[Boltzmann equation in r²SCAN+U] CuV2O6 (P-1): wave-like tunneling fraction of the lattice thermal conductivity at room temperature from the Boltzmann transport equation with r2SCAN+U = 7.59 %, mean relative phonon linewidth at room temperature (r2SCAN+U) = 2.8 %
[Boltzmann equation in r²SCAN+U] NiTiTeO6 (P42nm), temperature: 300: mean relative phonon linewidth at room temperature (r2SCAN+U) = 1.2 %, wave-like tunneling fraction of the lattice thermal conductivity at room temperature from the Boltzmann transport equation with r2SCAN+U = 2.39 %
[r²SCAN+rVV10] monoclinic sodium orthothioborate (C2/c, monoclinic): heat of formation = -1.13 eV per atom
[phonons alone in r²SCAN, at 300 K] orthorhombic Cu₂PtSc (Pmmn, orthorhombic): electronic mean free path ℓ at room temperature calculated with r²SCAN = 9.0 nm
[DFT-r2SCAN] trigonal Nb₂ZrC₃ (P-3m1, trigonal), spin-orbit: if heavy: r2SCAN electron-phonon resistivity at room temperature in the lowest-resistivity direction, including any SOC correction = 28.19 μΩ·cm, r2SCAN electrical resistivity anisotropy ratio (max/min, including any SOC correction) = 1.04, ρph(77 K) from Ziman's resistivity formula = 3.09 μΩ·cm, phonon-limited TCR at room temperature (r2SCAN, including any SOC correction) = 0.426 % per K, τ_Drude (300 K, r2SCAN, SOC-corrected where applicable) = 5.9 fs, ħω_p (r2SCAN, incl. any SOC correction) = 5.41 eV
[r²SCAN+rVV10] rhombohedral ordered InSe₀.₇₅S₀.₂₅ (R3m, rhombohedral), (11-20) slab: surface energy σ = 0.77 J/m²
[DFT-r2SCAN] NbCuSi (P4/nmm): heat of formation = -0.53 eV per atom
[r²SCAN, for the best-conducting or the mean polarisation] rhombohedral In₃Ir₂Li₃ (R3m, rhombohedral) (remark: above a zero of ε1 at 5.00 eV that is too damped to count): lowest plasmon excitation energy (polarization-averaged or polarized along the best-conducting direction) = 12.63 eV
[DFT-r2SCAN] orthorhombic GaSr₄ON₃ (Pbca, orthorhombic): net spin moment = 0.00 Bohr magnetons per atom
[Meep, on r²SCAN with the gap of HSE06] tausonite (strontium titanium oxide): zone efficiency of a planar lens at 532 nm = 47 %
[DFT-r2SCAN] orthorhombic GaIn₂Au₃ (Cmcm, orthorhombic): net spin moment = 0.00 Bohr magnetons per atom
[r²SCAN, intrinsic part, bands filled at 300 K] Sb3OS3 (P63/m): σSH (r2SCAN) = 61 ħ/e S/cm